| formula | functional | remark | result |
|---|---|---|---|
| melt-quenched amorphous As$_{31}$Ge$_{12}$Sb$_{9}$Se$_{48}$ | r2SCAN+rVV10 | a learned potential made the glass; this method failed its lab check; its conductivities tend to be low | Allen-Feldman thermal conductivity (600 K) 0.146 W/(m K) |
| melt-quenched amorphous 82.4TiO$_{2}$–17.6Nb$_{2}$O$_{5}$ (mol%) | r2SCAN+rVV10 | a learned potential made the glass; this method failed its lab check; its conductivities tend to be low | Allen-Feldman thermal conductivity (100 K) 0.460 W/(m K); Allen-Feldman thermal conductivity (150 K) 0.659 W/(m K); Allen-Feldman thermal conductivity (200 K) 0.804 W/(m K); Allen-Feldman thermal conductivity (250 K) 0.908 W/(m K); Allen-Feldman thermal conductivity (400 K) 1.08 W/(m K); Allen-Feldman thermal conductivity (500 K) 1.14 W/(m K) |
| amorphous As23Te77 | r2SCAN+rVV10 | a learned potential made the glass; this method failed its lab check; its conductivities tend to be low | Allen-Feldman thermal conductivity (100 K) 0.129 W/(m K); Allen-Feldman thermal conductivity (150 K) 0.133 W/(m K); Allen-Feldman thermal conductivity (200 K) 0.135 W/(m K); Allen-Feldman thermal conductivity (250 K) 0.136 W/(m K); Allen-Feldman thermal conductivity (400 K) 0.136 W/(m K); Allen-Feldman thermal conductivity (500 K) 0.137 W/(m K) |
| amorphous Zr54Hf27Al19 oxide | r2SCAN+rVV10 | a learned potential made the glass; this method failed its lab check; its conductivities tend to be low | Allen-Feldman thermal conductivity (100 K) 0.438 W/(m K); Allen-Feldman thermal conductivity (150 K) 0.631 W/(m K); Allen-Feldman thermal conductivity (200 K) 0.775 W/(m K); Allen-Feldman thermal conductivity (250 K) 0.880 W/(m K); Allen-Feldman thermal conductivity (400 K) 1.05 W/(m K); Allen-Feldman thermal conductivity (500 K) 1.10 W/(m K) |
| amorphous H40N30Si30 at 2.188 g/cm³ | r2SCAN+rVV10 | a learned potential made the glass; this method failed its lab check; its conductivities tend to be low | Allen-Feldman thermal conductivity (100 K) 0.324 W/(m K); Allen-Feldman thermal conductivity (150 K) 0.469 W/(m K); Allen-Feldman thermal conductivity (200 K) 0.577 W/(m K); Allen-Feldman thermal conductivity (250 K) 0.663 W/(m K); Allen-Feldman thermal conductivity (400 K) 0.835 W/(m K); Allen-Feldman thermal conductivity (500 K) 0.901 W/(m K) |
| melt-quenched amorphous As$_{39}$Se$_{42}$S$_{19}$ | r2SCAN+rVV10 | a learned potential made the glass; this method failed its lab check; its conductivities tend to be low | Allen-Feldman thermal conductivity (100 K) 0.131 W/(m K); Allen-Feldman thermal conductivity (150 K) 0.140 W/(m K); Allen-Feldman thermal conductivity (200 K) 0.144 W/(m K); Allen-Feldman thermal conductivity (250 K) 0.146 W/(m K); Allen-Feldman thermal conductivity (400 K) 0.148 W/(m K); Allen-Feldman thermal conductivity (500 K) 0.148 W/(m K) |
| melt-quenched amorphous 67.5SiO$_{2}$–25La$_{2}$O$_{3}$–7.5TiO$_{2}$ (mol%) | r2SCAN+rVV10 | a learned potential made the glass; this method failed its lab check; its conductivities tend to be low | Allen-Feldman thermal conductivity (100 K) 0.355 W/(m K); Allen-Feldman thermal conductivity (150 K) 0.467 W/(m K); Allen-Feldman thermal conductivity (200 K) 0.543 W/(m K); Allen-Feldman thermal conductivity (250 K) 0.597 W/(m K); Allen-Feldman thermal conductivity (400 K) 0.692 W/(m K); Allen-Feldman thermal conductivity (500 K) 0.726 W/(m K) |
| melt-quenched amorphous Sb$_{19}$Ge$_{16}$S$_{43}$Te$_{22}$ | r2SCAN+rVV10 | a learned potential made the glass; this method failed its lab check; its conductivities tend to be low | Allen-Feldman thermal conductivity (100 K) 0.129 W/(m K); Allen-Feldman thermal conductivity (150 K) 0.139 W/(m K); Allen-Feldman thermal conductivity (200 K) 0.144 W/(m K); Allen-Feldman thermal conductivity (250 K) 0.146 W/(m K); Allen-Feldman thermal conductivity (400 K) 0.149 W/(m K); Allen-Feldman thermal conductivity (500 K) 0.150 W/(m K) |
| melt-quenched amorphous 35.3La$_{2}$O$_{3}$–33.1SiO$_{2}$–23ZrO$_{2}$–8.6Sc$_{2}$O$_{3}$ (mol%) | r2SCAN+rVV10 | a learned potential made the glass; this method failed its lab check; its conductivities tend to be low | Allen-Feldman thermal conductivity (600 K) 0.821 W/(m K) |
| melt-quenched amorphous 66.7Ta$_{2}$O$_{5}$–33.3HfO$_{2}$ (mol%) | r2SCAN+rVV10 | a learned potential made the glass; this method failed its lab check; its conductivities tend to be low | Allen-Feldman thermal conductivity (100 K) 0.354 W/(m K); Allen-Feldman thermal conductivity (150 K) 0.473 W/(m K); Allen-Feldman thermal conductivity (200 K) 0.560 W/(m K); Allen-Feldman thermal conductivity (250 K) 0.624 W/(m K); Allen-Feldman thermal conductivity (400 K) 0.734 W/(m K); Allen-Feldman thermal conductivity (500 K) 0.771 W/(m K) |
| amorphous Si82Al18 oxynitride with 68% N | r2SCAN+rVV10 | a learned potential made the glass; this method failed its lab check; its conductivities tend to be low | Allen-Feldman thermal conductivity (100 K) 0.484 W/(m K); Allen-Feldman thermal conductivity (150 K) 0.775 W/(m K); Allen-Feldman thermal conductivity (200 K) 1.00 W/(m K); Allen-Feldman thermal conductivity (250 K) 1.17 W/(m K); Allen-Feldman thermal conductivity (400 K) 1.47 W/(m K); Allen-Feldman thermal conductivity (500 K) 1.57 W/(m K) |
| melt-quenched amorphous 64.5HfO$_{2}$–9.3Sc$_{2}$O$_{3}$–16.4ZrO$_{2}$–9.8SiO$_{2}$ (mol%) | r2SCAN+rVV10 | a learned potential made the glass; this method failed its lab check; its conductivities tend to be low | Allen-Feldman thermal conductivity (600 K) 0.977 W/(m K) |